Q: What does DFT-r2SCAN give for the Ba-Mg-Rh compound BaMg9Rh2 (space group I41/amd)?
A: The cell volume per atom is 22 A^3/atom.

Task: estimate the r2SCAN+U result for Co5(P2O7)4 (space group P-1).
Answer: P–O nearest-neighbor distance 1.48 Å and Co–O nearest-neighbor distance 1.82 Å